Computed values

Q: What does DFT-HSE06 give for oxygen vacancy with incorporated nitrogen near the interface between amorphous SiO2 and the amorphous InGaZnO4 beneath it (d_int = 2.2 Å (in a-InGaZnO4, from interface #1)) (remark: one site in one model; a metastable level; includes a wider rearrangement of the stack; this method missed its lab check)?
A: The thermodynamic charge-state transition energy (+1/0) measured from the valence band top of amorphous InGaZnO4 is 1.49 eV.

Task: estimate the DFT-HSE06 result for a vacant Ga site with added H near the interface between amorphous Al2O3 and the amorphous InGaZnO4 beneath it (d_int = 2.2 Å (in a-InGaZnO4, from interface #1)) (remark: one site in one model; a metastable level; the glass itself may hold the carrier; the passivant doesn't stay bonded at the defect; includes a wider rearrangement of the stack; its depth differs with its charge; this method missed its lab check).
Answer: thermodynamic charge-state transition energy (+3/+2) measured from the valence band top of amorphous InGaZnO4 0.20 eV and thermodynamic charge-state transition energy (+2/+1) measured from the valence band top of amorphous InGaZnO4 1.69 eV